Simulation summary

When LuAsO4 [I41/amd] (at 600 K) is calculated with DFT-r2SCAN, the a-axis κ_ph within one 100 nm crystallite is 3.6 W/(m K), the phonon thermal conductivity in the b direction inside one 100 nm grain is 3.6 W/(m K) and the κ_L along c in a single 100 nm grain is 4.4 W/(m K).
When Ba2MgP2 [Ibam] (at 600 K) is calculated with r2SCAN+rVV10, the a-axis κ_ph within one 100 nm crystallite is 0.78 W/(m K), the phonon thermal conductivity in the b direction inside one 100 nm grain is 0.70 W/(m K) and the κ_L along c in a single 100 nm grain is 1.3 W/(m K).